Crystal & Theory & Remark & Result \\
\hline
α-Al4SiC4 (10-10) on top of rhombohedral MoS2 (0001) & r2SCAN+rVV10 & - & W_sep 0.94 J/m²; d_min (film–substrate) 1.78 Å; interface dipole Δ -0.92 eV \\
orthorhombic ScSi (001) on top of rhombohedral Sb (0001) & r2SCAN+rVV10 & - & W_sep 0.87 J/m²; d_min (film–substrate) 2.62 Å; CPD -0.59 eV \\
rhombohedral CaCN2 (11-20) on top of hexagonal WS2 (0001) & r2SCAN+rVV10 & - & W_sep 0.36 J/m²; d_min (film–substrate) 2.95 Å; interface dipole Δ -0.09 eV \\
P4/mbm Ta3B2(110) on P-3m1 SnS2(0001) & r2SCAN+rVV10 & this method failed a lab check: work of separation & W_sep 4.21 J/m² \\
rhombohedral NdAlO3 (10-14) on top of cubic CdSe (110) & r2SCAN+rVV10 & - & W_sep 0.78 J/m²; d_min (film–substrate) 2.22 Å; interface dipole Δ -0.26 eV \\
R-3m SrSn2As2(0001) on Fm-3m AcH2(111) & r2SCAN+rVV10 & - & W_sep 0.98 J/m²; d_min (film–substrate) 3.25 Å; CPD 1.40 eV \\
hexagonal Ru (10-10) on top of cubic GeTe (100) & r2SCAN+rVV10 & this method failed a lab check: work of separation & W_sep 3.04 J/m² \\
Mg(0001) on Ti-ended Ti3SiC2(0001) (312 MAX structure) & r2SCAN+rVV10 & - & W_sep 2.61 J/m²; interfacial work of adhesion (bounded above by 2γ of the metal) 1.33 J/m²; contact angle 0 °; film–substrate separation 2.65 Å \\
rhombohedral MoB2 (10-14) on top of cubic AgBr (100) & r2SCAN+rVV10 & this method failed a lab check: work of separation & W_sep 1.22 J/m² \\
cubic ScAs (100) on top of cubic LaMg2 (100) & r2SCAN+rVV10 & - & W_sep 1.34 J/m²; d_min (film–substrate) 2.70 Å; CPD 0.81 eV \\
orthorhombic Sb2S3 (100) on top of cubic YNiBi (110) & r2SCAN+rVV10 & - & W_sep 1.33 J/m²; d_min (film–substrate) 2.15 Å; interface dipole Δ 1.05 eV \\
hexagonal Ti2AlC (0001) on top of cubic InAs (110) & r2SCAN+rVV10 & this method failed a lab check: work of separation & W_sep 2.80 J/m² \\